Calculated properties

At the PET-OMAD-S (machine-learned potential) level, ordered Zr₀.₅Ti₀.₅Nb₂N₃ [C2, No. 5] (biaxially strained by +0.8% in the (001) plane) shows a volume of 10.6 Å³ per atom.
According to DFT-r2SCAN, ordered Sn₀.₆Si₀.₄ [Cm, No. 8] (biaxially strained by -1% in the (001) plane) has a volume of 28.1 Å³ per atom.